Crystal  Symmetry  Case  Functional  Remark  Result  measured
Al2NP  #156  -  PET-OMAD-S (machine-learned potential)  -  elastic tensor component C44 36.40 GPa  -
O6Pb2TiZr  #99  uniaxial [100] strain of +1.5%  PBEsol  doubtful  harmonic average of the effective mass of holes over crystal directions 0.502 m_e  -
Cs2ClBr  P4mm  -1.5% biaxial strain in the (001) plane, other dimensions held  PBE  -  strain energy 2.594 meV atom⁻¹; average of the two in-plane principal stresses (tension taken as positive) -0.563 GPa  -
RuSi  Fm-3m  at 4.5 GPa  PBE  -  mass per unit volume 7.529 g/cm3; nearest-neighbor distance averaged over all atoms 2.424 Å; d_min(Ru–any atom) 2.424 Å  RuSi (cubic) at ambient pressure: density = 8.246 g/cm³
AlAs3GaIn2Sb  #8  uniaxial [100] strain of -3%  PBEsol  -  a-axis lattice constant 13.66 Å; b 4.255 Å; unit-cell edge length c 7.395 Å; mass per unit volume 5.268 g/cm3; nearest-neighbor distance averaged over all atoms 2.531 Å; shortest Al nearest-neighbour distance 2.433 Å  -
BiGaSe2Te  Cm  -  rev-vdW-DF2  -  volume 30 Å^3/atom  -
Al8O8Se3Te  #12  pressurized to 5 GPa  PET-OMAD-S (machine-learned potential)  -  volume 15 Å^3/atom  -
LiPS3  #12  uniaxial [010] strain of +2%  HSE06@PBE  -  theoretical bandgap 2.9 eV  -
CaIn2  P63/mmc  -  PBEsol  -  volume 26 Å^3/atom  -
CuPt  #123  -  PBE  -  Fermi velocity averaged over the Fermi surface 4.204 10⁵ m/s  -
HfPtS2Se2  #10  -  MACE-MPA-0+D3(BJ) (machine-learned potential)  -  formation energy -0.9 eV/atom  -
BIn2Sb3  #164  -  PBEsol  -  D(E) averaged from about 0.2 eV below to about 0.2 eV above EF 0.442 states/eV per atom  -